Formula, Space group, Case, Functional, Average outward displacement of the defect's nearest neighbors [Å], Largest atomic shift in the host crystal [Å]
In3 P2 Sb1, "P3m1, #156", "neutral point defect P(In) (next to 4 P), calculated in a cell of 24 atoms", GGA-PBEsol, -0.216, 0.323
Mg1 O2 Zn1, "P4/mmm, #123", "neutral point defect Mg(Zn), 32-atom supercell at -0.75% (001) epitaxial strain", GGA-PBEsol, -0.022, 0.031
Ga1 P1, -, "neutral point defect V(P), calculated in a cell of 32 atoms", r²SCAN, -0.152, 0.152
Al2 As1 P1, "P-4m2, #115", "neutral point defect As(P), calculated in a cell of 32 atoms", GGA-PBE, 0.066, 0.066
Na3SbO3, I-43m, "neutral Na vacancy, 28-atom cell", GGA-PBEsol, 0.133, 0.275
Ag3 Au5, "I4/mmm, #139", "neutral point defect V(Au) (next to 4 Ag and 8 Au), calculated in a cell of 32 atoms", GGA-PBEsol, -0.049, 0.090
Al4 As2 P1 Sb1, "Pm, #6", "neutral point defect V(Al) (next to 3 As and 1 Sb), calculated in a cell of 32 atoms", GGA-PBEsol, -0.317, 0.814
rock-salt CaTe, Fm-3m, "neutral Ca vacancy, 32-atom cell", GGA-PBE, 0.038, 0.048
bcc Ta, -, "neutral point defect V(Ta), calculated in a cell of 32 atoms", r²SCAN, -0.166, 0.166
Cd1 F6 Pt1, "R-3, #148", "neutral point defect V(F), calculated in a cell of 32 atoms", GGA-PBEsol, -0.134, 0.320
zinc blende CdSe, -, "neutral point defect V(Se), calculated in a cell of 32 atoms", GGA-PBE, -0.407, 0.407
TaMoSe4, P-6m2, "neutral Mo vacancy, 24-atom cell", PBE+D3(BJ), -0.049, 0.070
Ge2 Mg1 O6 Zn1, "R3, #146", "neutral point defect V(Ge) (site 1 of 2), calculated in a cell of 40 atoms", GGA-PBE, 0.263, 0.383
Sc3AlN4, P-43m, "neutral N vacancy, 32-atom cell", r²SCAN, 0.031, 0.108
C1 Si7, "C2/m, #12", "neutral point defect V(Si) (site 5 of 7), calculated in a cell of 32 atoms", GGA-PBEsol, -0.528, 2.066
C1 N2 Ti2 Zr1, "I4mm, #107", "neutral point defect V(Ti) (next to 4 C and 2 N), calculated in a cell of 30 atoms", r²SCAN, 0.092, 0.169
B2 Ta1 Zr1, "R-3m, #166", "neutral point defect V(Ta), calculated in a cell of 28 atoms", GGA-PBE, -0.110, 0.116
Hf1 Mo1 Pb2 S4, "P-6m2, #187", "neutral point defect V(Hf), calculated in a cell of 32 atoms", GGA-PBEsol, -0.085, 0.178
2H-MoSe2, -, "neutral point defect V(Se), calculated in a cell of 24 atoms", PBE+D3(BJ), -0.046, 0.055
Hf2 O8 Si1 Sn1, "I-4m2, #119", "neutral point defect Sn(Hf) (8-fold site), calculated in a cell of 24 atoms", GGA-PBE, 0.018, 0.071
Li2 Nb1 O6 Ta1, "R3, #146", "neutral point defect V(Li) (site 2 of 2), calculated in a cell of 40 atoms", GGA-PBEsol, 0.104, 0.128
YGa4AlN6, Cm, "neutral Ga vacancy (site 2 of 2), 36-atom cell", r²SCAN, 0.099, 0.197
Al3 As5 Ga3 Sb1, "P3m1, #156", "neutral point defect V(As) (site 1 of 5), calculated in a cell of 36 atoms", GGA-PBE, -0.514, 1.351
Cu1 Ta1 Zr1, "I4mm, #107", "neutral point defect Ta(Zr), calculated in a cell of 27 atoms", GGA-PBEsol, -0.031, 0.079